Simulation summary

RPBE on rescaled r²SCAN geometries run on IrSi [Pnma] finished: bulk density of states at the Fermi level = 0.371 states/(eV atom)
HSE06 on r²SCAN geometries run on GaAs [P63mc], I3 (T2) stacking fault on (0001), repeated every 53 Å (remark: a shift away from the gap comes only from the repetition; may be wrong, to judge by measurements) finished: calculated band gap narrowing = 0.000 eV, valence band edge relative to the perfect crystal's = -0.009 eV, conduction band edge relative to the perfect crystal's = -0.009 eV
DFT-PBEsol run on antipolar orthorhombic (Pbca) Hf0.5Zr0.5O2 with V on 12.5% of the cation sites and compensating vacancies on 3.12% of the cation sites, stress-free, one quasi-random Zr14Hf13V4O64 cell (remark: not checked against measurements) finished: shortest edge of the pseudocubic cell = 4.954 Å, middle edge of the pseudocubic cell = 5.051 Å, longest edge of the pseudocubic cell = 5.208 Å
B3LYP-D4/C-PCM run on second intermediate in the aqueous cleavage of the Ge-Sn bond of Ge(OH)3-SnH3 (a cluster model of GeSn) by F⁻, 3 further explicit waters, etchant at 1 mol/L, associative path; at this point: with the bond broken and a new group on the center finished: Ge-Sn distance (bond to the leaving group) = 4.187 Å, Ge-F distance (new bond) = 1.762 Å, angle between the new bond and the bond to the leaving group = 159 degrees
ωB97M-V//r²SCAN+rVV10 run on a-Si3N4 slab terminated by NH2 (4.3 nm⁻²) and NH (4.3 nm⁻²), reaction Mo(CO)6 → MoC6O6(NH2)* (in which the surface's Si-N bond parts, with what it took from the surface in brackets) at a full inhibitor layer of acetic acid (bound by AcOH + NH2* → C2H3O2* + NH3; 4.3 per nm²), 1.16 nm² supercell (remark: not checked against measurements; its edge-sharing tetrahedra may be unusually reactive; one patch of a glass that a learned potential made; the slab has a lower form) finished: transition-state energy (relative to the separated reactants) = 1.15 eV, activation barrier (from the adsorbed state) = 1.83 eV, shift of the transition-state energy by the inhibitor (inhibited less uninhibited surface, each at its best site) = -0.01 eV, reaction energy (from the separated reactants to the adsorbed products) = -0.46 eV
DFT-r2SCAN run on a-Ga-Zn-O (cation ratio Ga:Zn = 5:1), Ga atom (bonded to 5 O; to 4 O without the defect; 3.61 Å from the defect) at an O vacancy (charge +2; the missing O was bonded to 4 Ga; nearest metals Ga at 1.9 Å, Ga at 2.1 Å, Ga at 2.2 Å, Ga at 2.4 Å and Ga at 3.6 Å) (remark: such values missed their lab check; a learned potential made the glass; the sign means little, as η is near 1) finished: quadrupole coupling C_Q of ⁷¹Ga = -15.4 MHz, field-gradient asymmetry η = 0.90
DFT-r2SCAN run on cubic cobalt disilicide [Fm-3m], cubic fluorite phase, [111] tensile loading, zero lateral and shear stresses (remark: the structure may change to another form before the highest stress) finished: stiffness of the softest long-wavelength acoustic wave (at 17.5% tensile strain) = 31.3 GPa, stiffness of the softest long-wavelength acoustic wave (at 22.5% tensile strain) = 31.1 GPa
DFT-PBEsol run on H-terminated Si(100)-(2×1) (one H per dimer atom), band of the bend of SiH bonded to three Si (4 modes per cell) at the reacting site after the step Si-H* + Hf(NEtMe)4 → Si-Hf(NEtMe)3* + HNEtMe, cell area 1.2 nm² (remark: not checked against measurements; the product may have lower forms) finished: infrared intensity (per cell, field normal to the surface) = 0.3 km/mol
DFT-r2SCAN run on β-Ga2O3 [C2/m], As on O's site, on the O site with 3 Ga neighbours at a mean 1.91 Å, net spin 0 μB at charge +3 and 1 μB at charge +2, in a metastable form at charge +3 (remark: it has rearranged away from the named sites; one charge is never the lowest (negative U); from an extrapolated curve; such barriers missed their lab check, and real ones can be far lower) finished: classical capture barrier from the configuration-coordinate curves (electron capture at charge +3) = 0.02 eV, Marcus capture barrier (electron capture at charge +3) = 0.01 eV
harmonic transition-state theory on RPBE//rev-vdW-DF2 run on elementary step Mo(C6H6)(CO)3* → Mo(C6H6)(CO)2* + CO* on Mo(110) at an O precoverage of 11.4 nm⁻², surface cell area 1.75 nm² (remark: the layer rearranges into a higher form than its reference, and a lower one may exist; the layer has a lower arrangement that the search missed) finished: log10 of the backward rate constant in s⁻¹ (300 °C, per site at unit coverages) = 1.4
DFT-r2SCAN run on interstitial O in amorphous InGaZnO4 (cooled at 270 K/ps), mean over sites (remark: a learned potential made the glass; not checked against measurements, and a related check on crystals missed; the RPA puts such levels lower in energy) finished: transition level below conduction band (0/-2) = 0.89 eV
DFT-r2SCAN run on alpha-quartz silicon dioxide, O(i), charge 0, C1 symmetry, atom: the defect's O, with 1 O and 1 Si as neighbours finished: single-atom (Einstein) wavenumber (stiffest axis, with all other atoms held) = 766 cm-1, single-atom (Einstein) wavenumber (middle axis, with all other atoms held) = 634 cm-1, single-atom (Einstein) wavenumber (softest axis, with all other atoms held) = 267 cm-1
ωB97M-V//r²SCAN+rVV10 run on SiF4(ads) on surface-fluorinated monoclinic-phase HfO2(-111) with 18.3 F per 100 Å², coverage 0.76 × 10¹⁴ cm⁻², molecular state (remark: not checked against measurements; the surface is metastable, as it has a lower form) finished: adsorption energy (negative if bound) = -0.46 eV
transition-state theory on optB88-vdW//r²SCAN+rVV10 run on amorphous Al2O3 with 7.2 OH per nm², reaction O-[C4H12NSi]* + MoO2Cl2 → O-MoOCl2(O[C4H12NSi])* at a full inhibitor layer of bis(dimethylamino)dimethylsilane (bound by SiMe2(NMe2)2 + H* → SiC4H12N* + C2H7N; 1.8 per nm²), 1.11 nm² cell, gas at 10 Pa (remark: not checked against measurements; one patch of a glass that a learned potential made; the slab has a lower form; with estimated vibrations) finished: log10 of the rate constant of the reaction from the adsorbed state in s⁻¹ (400 °C) = -2.1
DFT-HSE06 run on N_O in amorphous In-Ga oxide (In:Ga = 2:1), mean over 3 sites with 4 In around the replaced O (remark: a learned potential made the glass; not checked against measurements, and a related check on crystals missed; the RPA puts such levels lower in energy) finished: transition level below conduction band (+1/-1) = 0.62 eV
RPBE//r²SCAN+rVV10 run on H-adsorbed Pd(111) (θ = 5.1 H/nm², initially adsorbate-free surface), 0.79 nm² surface cell (remark: its electronic state is in doubt; r2SCAN+rVV10 missed its lab check on level shifts; r2SCAN+rVV10's magnetism here may be an artefact) finished: work function = 5.14 eV, change in work function from the unmodified surface = 0.11 eV
ωB97M-V//ωB97X-D3(BJ) run on gaseous Sn(tBu)(NMe2), name: (tert-butyl)(dimethylamido)tin (remark: not checked against measurements) finished: vertical ionization energy = 7.45 eV, adiabatic ionization energy = 7.00 eV, vertical electron affinity = 0.36 eV, adiabatic electron affinity = 0.65 eV, anion vertical detachment energy = 1.15 eV
DFT-r2SCAN run on cubic ordered Mg0.5Zn0.5Ag [Fm-3m], r²SCAN geometry finished: ballistic conductance per area (across the (001) plane) = 0.851 ×10¹⁵ S/m², ballistic conductance per area (across the (110) plane) = 0.835 ×10¹⁵ S/m², ballistic conductance per area (across the (111) plane) = 0.873 ×10¹⁵ S/m²
ωB97X-D3(BJ) run on gaseous AlMe2(acac), name: (acetylacetonato)dimethylaluminium finished: Al-C distance (center to ligand) = 1.955 Å, Al-O distance (center to ligand) = 1.850 Å, C-Al-C angle = 122 degrees, C-Al-O angle = 109 degrees, O-Al-O angle = 94 degrees
rev-vdW-DF2 run on PH3 adsorbate on the silicon-terminated (112) face of tetragonal-phase MoSi2 finished: shortest bond from adsorbate P to surface Si = 2.36 Å, longest P-H bond length within the adsorbate = 1.43 Å
DFT-r2SCAN run on trigonal LaAlSi2 [P-3m1], r²SCAN geometry finished: product ρλ of resistivity and mean free path (constant mean free path, along a) = 16.8 ×10⁻¹⁶ Ω m², product ρλ of resistivity and mean free path (constant mean free path, along c) = 135 ×10⁻¹⁶ Ω m², product ρλ of resistivity and mean free path (constant mean free path, from the conductivity's mean over directions) = 23.8 ×10⁻¹⁶ Ω m²
scalar-relativistic r²SCAN run on an isolated pair of neutral Cl and Y atoms, lowest electronic state found, relative to the separate atoms (remark: not checked against measurements) finished: interaction energy (0.2 Å apart) = 11981.9 eV, interaction energy (0.25 Å apart) = 7330.5 eV, interaction energy (0.3 Å apart) = 4794.2 eV, interaction energy (0.35 Å apart) = 3326.6 eV, interaction energy (0.4 Å apart) = 2399.1 eV, interaction energy (0.45 Å apart) = 1717.9 eV
r²SCAN-D4//ωB97X-D3(BJ) run on the gas-phase protolysis Rh(CH2CHCH2)3 + HCl → Rh(CH2CHCH2)2Cl + CH3CHCH2 (remark: the same calculation in ωB97M-V missed its lab check on transition metals' reaction enthalpies) finished: reaction enthalpy at 298 K = -44.5 kJ/mol
rev-vdW-DF2 run on clean Cu(100), ordered monolayer of the phosphonic acid C6H7O3P (R-PO(OH)2 → RPO3H* + ½ H2, R = phenyl), molecules packed at 3.94 per nm², 2 to a cell (remark: this kind of calculation missed its lab check; such tilts were far too large) finished: mean tilt of the tails from the surface normal = 16 degrees
PBEsol ΔSCF on r²SCAN+rVV10 geometries run on hydroxylated wurtzite ZnO(0001), with 5.6 bridging OH per nm², surface Zn atom (bonded to 3 O, and to S of the adsorbate; 1.1 Å below the adsorbate-free surface's top heavy atom) beside reacted H2S (split into SH (on Zn) and H (on O)), coverage 0.92 per nm² (remark: its lab check passed, but had no case like this; the slab has an unscreened polarization field; the slab's own field lowers the top's lines by roughly 0.2 eV against the substrate's; other products may be lower) finished: core-level Zn 2p3/2 binding-energy shift (relative to the substrate's own line) = 0.35 eV
RPBE//r²SCAN+rVV10 run on otherwise H-covered Ge(001) with a (2×1) reconstruction, reaction Ge2H6(g) → Ge2H5* + H* (dissociative adsorption) at the two atoms of one dimer (bare Ge and bare Ge), 2.56 nm² surface cell (remark: r2SCAN+rVV10 missed its lab check on barriers) finished: activation barrier (from the adsorbed state) = 0.39 eV, transition-state energy (relative to the separated reactants) = 0.64 eV, reverse barrier = 1.61 eV, overall barrier (largest rise from any state to a later one) = 0.64 eV
RPBE run on Σ3(11-1)/(-1-15)[1-10] asymmetric tilt boundary of body-centered cubic tantalum (remark: the same calculation in r2SCAN missed its lab check) finished: grain boundary energy = 0.563 J/m²
ωB97M-V/SMD//B3LYP-D4 run on the first transition state in the aqueous cleavage of the Si-O bond of Si(OSiH3)(OH)2-OSiH3 (a cluster model of SiO2) by water, 3 further explicit waters, in pure water, associative path; at this point: Si-O forms finished: Si-O Wiberg bond order (bond to the leaving group) = 0.69, intrinsic atomic orbital charge on the central Si = 1.90 e, intrinsic atomic orbital charge on the leaving O = -1.02 e, Si-O Wiberg bond order (forming bond) = 0.22
r²SCAN+rVV10 run on wurtzite GaN containing 20.8 at.% boron relative to total cations, zero pressure, one Ga38B10N48 SQS (remark: not checked against measurements) finished: static permittivity perpendicular to c (at fixed strain) = 9.89, static permittivity along c (at fixed strain) = 11.83
DFT-HSE06 run on polar Pca2₁ HfO2 containing Tb on 12.5% of cation sites together with compensating O-site vacancies on 3.12% of O sites, cell and ions relaxed to zero stress, single Hf28Tb4O62 SQS cell, single-domain state, 1 along the long axis, 3 along P measured from the fluorite phase (remark: not checked against measurements) finished: piezoelectric constant e33 = -0.69 C/m², piezoelectric constant e31 = -0.62 C/m², piezoelectric constant e32 = -1.01 C/m², piezoelectric constant e15 = 0.07 C/m², piezoelectric constant e24 = 0.57 C/m²
dielectric-dependent range-separated hybrid r²SCAN run on Y on N's site in free-standing monolayer h-BN (remark: the same atoms are lower as another defect; such values missed their lab check) finished: transition level above valence band (+1/0) = 3.48 eV, transition level relative to the vacuum level (+1/0) = -4.36 eV, transition level above valence band (0/-1) = 5.78 eV, transition level relative to the vacuum level (0/-1) = -2.06 eV
ωB97M-V//ωB97X-D3(BJ) run on gas-phase dissociative ionization e⁻ + AlMe2(NMe3) → AlMe2⁺ + NMe3 + 2 e⁻ (remark: not checked against measurements) finished: thermochemical threshold energy at 0 K = 6.95 eV